First-principles data

1. H2 over Ir(111) partly covered by a (2×2) O adlayer of one-quarter monolayer in fcc threefold hollows, coverage 0.98 per nm², reacted: split into 2 × H (on Ir), 1 H-H bond opened: r2SCAN+rVV10 shortest bond from adsorbate H to surface Ir 1.58 Å